Simulation summary

| Compound | System | Method | Remark | Polar displacement of the metals along the metal-oxygen chain axis at s = 0.05 Å [Å] | Polar displacement of the metals along the metal-oxygen chain axis at s = 0.08 Å [Å] | Polar displacement of the metals along the metal-oxygen chain axis at s = 0.14 Å [Å] | Polar displacement of the metals along the metal-oxygen chain axis at s = 0.21 Å [Å] | Polar displacement of the metals along the metal-oxygen chain axis at s = 0.25 Å [Å] |
|---|---|---|---|---|---|---|---|---|
| monolayer NbOCl$_2$ in the NbOI$_2$ structure | at +2% strain along the halogen-bridged axis with the other axis held, uniform polarization reversal at fixed lattice, s is the path length over all atoms | r2SCAN+rVV10 | not checked against measurements | 0.10 | 0.09 | 0.05 | 0.01 | 0.00 |